Calculated properties

compound  space group  theory  result
TiCaSr<sub>3</sub>O<sub>6</sub>  R-3c, No. 167  the learned potential PET-MAD, at its own relaxed structure and not DFT's  MLIP-relaxed volume 14.28 Å³ per atom; ML-potential energy of formation for structures optimised with the same potential -3.241 eV/atom; ML-potential decomposition energy (negative if stable, all structures relaxed with the same potential) 31 meV atom⁻¹
ordered Sn<sub>0.5</sub>Si<sub>0.5</sub>O<sub>2</sub>  Cmcm, No. 63  r²SCAN+rVV10, averaged at 300 K  average effective mass of holes 1.66 m₀